Simulation summary

Q: What does DFT-PBEsol give for Zr4V8W4C5N3 [Fmm2]?
A: The heat of formation is -0.53 eV atom⁻¹.

Task: estimate the r2SCAN+D3(BJ) result for Bi substituting for Ge in Zr2TiGeO8 [P2] (1 in 4).
Answer: M_tot per cell 1 μ_B and highest spin moment of any atom 0.155 μ_B

Q: What does MS-B86bl give for the V3Mo2(11-20) surface [R-3m] (8.5 Å film)?
A: The density of electronic states g(E) within roughly 0.2 eV on either side of the Fermi level is 1.082 states/eV per atom.

Q: What does PBEsol+DMFT give for the (110) surface of V3AsN [Cmcm] (5.9 Å film)?
A: The largest persistent d-electron local moment in the paramagnet is 0.674 μ_B, the largest instantaneous d-shell magnetic moment is 2.039 μ_B and the quasiparticle mass enhancement is 1.494.

Task: estimate the DFT-r2SCAN result for a neutral native C interstitial in Y5CN4 [R-3m] (30-atom cell).
Answer: density of electronic states g(E) within roughly 0.4 eV on either side of the Fermi level 0.104 states/eV per atom

Task: estimate the PET-OMat-S (machine-learned potential) result for substitutional Ca on the Ti site (site 2 of 2) in gamma-Ti3O5 (1 in 12).
Answer: substitutional energy -0.55 eV

Q: What does DFT-PBEsol give for a neutral Zr vacancy defect in ZrTi2O6 [C2] (36-atom cell, from the pure elements)?
A: The defect formation enthalpy ΔH_f is 15.07 eV.

Q: What does DFT-PBEsol give for ZrTiO4 [Pmma]?
A: The average volume per atom is 11.6 Å³ per atom.

Task: estimate the DFT-r2SCAN result for the Ba2Sr8Mg(100) surface [C2/m] (8.3 Å film).
Answer: density of electronic states g(E) within roughly 0.2 eV on either side of the Fermi level 1.418 states/eV per atom

Q: What does SevenNet-0 (machine-learned potential) give for TaNb6 [I4/mmm]?
A: The heat of formation is -0.01 eV atom⁻¹.

Q: What does DFT-PBEsol give for Au substituting for Mg in CaMgAg4 [F-43m] (1 in 4)?
A: The substitutional energy is -0.04 eV.

Task: estimate the DD-RSH-CAM result for TaVO5 [Pnma].
Answer: computed widest gap in the density of states around E_F 5.006 eV and computed energy of the lowest unoccupied state relative to the highest occupied state 5.006 eV

Task: estimate the DFT-r2SCAN result for substitutional In on the Ru site in WC-type RuB (1 in 18).
Answer: density of electronic states g(E) within roughly 0.4 eV on either side of the Fermi level 0.311 states/eV per atom

Task: estimate the DFT-PBEsol result for neutral antisite S on the Te sublattice (site 1 of 4) in Pb5SnS2Te4 [Pm] (24-atom cell, from the pure elements).
Answer: defect formation enthalpy ΔH_f -0.22 eV

Task: estimate the DFT-PBEsol result for K2NaI3 [Immm].
Answer: bulk modulus 14 GPa

Q: What does DFT-PBEsol give for neutral antisite Ta on the Ti sublattice in Ti2Ta5Nb [I4/mmm] (32-atom cell, from the pure elements)?
A: The defect formation enthalpy ΔH_f is -0.16 eV.